| Compound | Space group | Theory | Remark | Result | measured |
|---|---|---|---|---|---|
| tetragonal BaPtIn3 | No. 107 | HSE06 | - | DOS near EF (about ±0.2 eV) 0.415 states/eV per atom | - |
| rhombohedral CdSnAsSb | No. 160 | BLYP | - | DOS near EF (about ±0.2 eV) 0.097 states/eV per atom; isotropic shear modulus μ (Hill approximation) 15.82 GPa; E_Hill 40.97 GPa; stiffness matrix element C11 66.24 GPa; stiffness matrix element C12 27.02 GPa; stiffness matrix element C13 15.66 GPa | - |
| rhombohedral Sn2Pb3Se2Te3 | No. 160 | optB88-vdW | doubtful: it includes the strain energy of another functional's geometry | formation energy from the elements -0.4 eV atom⁻¹ | - |
| trigonal Ba2Ni3 | No. 164 | HSE06 | - | volume per atom 28 Å³/atom | - |
| cinnabar-type HgTe | - | rev-vdW-DF2 | - | calculated direct gap Eg,dir 0.525 eV | HgTe (zincblende, F-43m): band gap 0.0 eV (298 K, zero-gap, direct) |
| Mg2HfO4 | Imma | r²SCAN+D3(BJ)-ATM | - | volume per atom 12 Å³/atom | - |
| monoclinic BaTe3 | No. 12 | HSE06 | - | calculated band gap Eg 0.0 eV | - |
| AlSb | P42/mnm | HSE06 | - | calculated band gap Eg 1.3 eV | AlSb (phase not stated): band gap 1.6 eV (indirect, approximate absorption edge, optical absorption) |